r²SCAN (VASP) run on GaAs in F-43m, S on As's site at the extrinsic stacking fault on (111), charge +1, relative to its site in the bulk on the polar fault's lower-energy side (remark: not checked against measurements; uncertain by about 0.005 eV from the potential step across the fault) finished: E_site at d = 1.2 Å from the fault center (cation-face side, cubic layer) = -0.001 eV, relative energy of the site in a hexagonally stacked layer 2.0 Å from the fault centre towards the anion-terminated face = -0.019 eV, site energy at 4.5 Å from the fault center toward the cation face (hexagonal stacking) = -0.019 eV, relative energy of the site in a cubic-stacked layer 5.3 Å from the fault centre towards the anion-terminated face = -0.002 eV, relative energy of the site in a cubic-stacked layer 8.6 Å from the fault centre towards the anion-terminated face = 0.003 eV